Calculated properties

| compound | symmetry | method | result |
|---|---|---|---|
| Ca₂Sb₂S₅ | P2₁/c | r2SCAN+rVV10 | shortest Sb–S bond length 2.44 angstrom; shortest Ca–S bond length 2.78 angstrom |
| Sr₂ErCu₂GaO₇ | Ima2 | r2SCAN | shortest Ga–O bond length 1.83 angstrom; shortest Cu–O bond length 1.91 angstrom; shortest Er–O bond length 2.31 angstrom; shortest Sr–O bond length 2.45 angstrom |
| Ag₃VSeS₃ | R3m | r2SCAN+rVV10 | shortest V–S bond length 2.23 angstrom; shortest V–Se bond length 2.41 angstrom; shortest Ag–S bond length 2.46 angstrom |
| Li₂ZnSnS₄ | Pc | r2SCAN | shortest Zn–S bond length 2.33 angstrom; shortest Sn–S bond length 2.40 angstrom; shortest Li–S bond length 2.42 angstrom |
| beta-ThCl₄ | - | r2SCAN+rVV10 | shortest Th–Cl bond length 2.72 angstrom |
| Ca₂Ag₃TaO₆ | C2/m | r2SCAN | shortest Ta–O bond length 2.00 angstrom; shortest Ag–O bond length 2.06 angstrom; shortest Ca–O bond length 2.33 angstrom |
| α′-Ag3In | Pm-3m | r2SCAN | shortest Ag–Ag bond length 2.96 angstrom; shortest Ag–In bond length 2.96 angstrom |
| USi3 | Pm-3m | r2SCAN | shortest U–Si bond length 2.85 angstrom |
| LiN | Immm | r2SCAN | shortest N–N bond length 1.26 angstrom; shortest Li–N bond length 2.04 angstrom |
| In₂S₃ | Cmc2₁ | r2SCAN+rVV10 | shortest In–S bond length 2.41 angstrom |
| BaV₄O₈ | C2/m | r2SCAN+U | shortest V–O bond length 1.80 angstrom; shortest Ba–O bond length 2.70 angstrom |
| BaErCuS₃ | Cmcm | r2SCAN | shortest Cu–S bond length 2.32 angstrom; shortest Er–S bond length 2.68 angstrom; shortest Ba–S bond length 3.14 angstrom |
| K2Si4O9 | P63/m | r2SCAN | shortest Si–O bond length 1.60 angstrom; shortest K–O bond length 2.78 angstrom |
| LiCo₅S₈ | F4̄3m | r2SCAN | shortest Co–S bond length 2.22 angstrom; shortest Li–S bond length 2.31 angstrom |
| MnAsO₄ | P2₁/c | r2SCAN+U | shortest As–O bond length 1.68 angstrom; shortest Mn–O bond length 1.87 angstrom |
| BaAg2As2 | I4/mmm | r2SCAN | shortest As–As bond length 2.60 angstrom; shortest Ag–As bond length 2.74 angstrom; shortest Ba–As bond length 3.49 angstrom |
| Bi₂Pd₂O₇ | Fd3̄m | r2SCAN | shortest Pd–O bond length 2.02 angstrom; shortest Bi–O bond length 2.25 angstrom |
| Rb₂CrO₄ | Pnma | r2SCAN | shortest Cr–O bond length 1.64 angstrom; shortest Rb–O bond length 2.84 angstrom |
| Fe₃BO₆ | Pnma | r2SCAN+U | shortest B–O bond length 1.44 angstrom; shortest Fe–O bond length 1.87 angstrom |
| C₆H₈N₂NiO₄S | Cmcm | r2SCAN+rVV10 | shortest N–H bond length 1.02 angstrom; shortest H–C bond length 1.08 angstrom; shortest C–C bond length 1.39 angstrom; shortest O–S bond length 1.48 angstrom; shortest Ni–O bond length 2.04 angstrom |
| Rb₂ThSi₃O₉ | P6₃/m | r2SCAN | shortest Si–O bond length 1.61 angstrom; shortest Th–O bond length 2.31 angstrom; shortest Rb–O bond length 2.97 angstrom |
| RbPrTe4 | P4/nbm | r2SCAN+rVV10 | shortest Te–Te bond length 2.79 angstrom; shortest Pr–Te bond length 3.30 angstrom; shortest Rb–Te bond length 3.75 angstrom |
| Cs₃In₂I₇ | I4/mmm | r2SCAN+rVV10 | shortest In–I bond length 2.99 angstrom; shortest Cs–I bond length 3.79 angstrom |
| KMoO2(PO4) | Fddd | r2SCAN | shortest P–O bond length 1.52 angstrom; shortest Mo–O bond length 1.70 angstrom; shortest K–O bond length 2.78 angstrom |
| Sm₂O₂Te | I4/mmm | r2SCAN | shortest Sm–O bond length 2.30 angstrom; shortest Sm–Te bond length 3.50 angstrom |
| KLaGeS₄ | P2₁ | r2SCAN+rVV10 | shortest Ge–S bond length 2.18 angstrom; shortest La–S bond length 2.90 angstrom; shortest K–S bond length 3.21 angstrom |
| Ba₅(BO₃)₃(CN) | C222₁ | r2SCAN | shortest C–N bond length 1.17 angstrom; shortest B–O bond length 1.38 angstrom; shortest Ba–O bond length 2.56 angstrom |
| TbAg(C2O4)(SO4)·H2O | C2/m | r2SCAN+rVV10 | shortest H–O bond length 0.97 angstrom; shortest C–O bond length 1.25 angstrom; shortest S–O bond length 1.46 angstrom; shortest Ag–O bond length 2.25 angstrom; shortest Tb–O bond length 2.28 angstrom |
| VRuAs | F4̄3m | r2SCAN | shortest Ru–As bond length 2.49 angstrom; shortest V–Ru bond length 2.49 angstrom |
| Na2Mg(CO3)2 | R-3 | r2SCAN | shortest C–O bond length 1.29 angstrom; shortest Mg–O bond length 2.07 angstrom; shortest Na–O bond length 2.32 angstrom |
| CoHfF₆ | R3̄ | r2SCAN+U | shortest Hf–F bond length 2.00 angstrom; shortest Co–F bond length 2.03 angstrom |
| SbN₂F₅ | Immm | r2SCAN+rVV10 | shortest N–N bond length 1.09 angstrom; shortest Sb–F bond length 1.85 angstrom |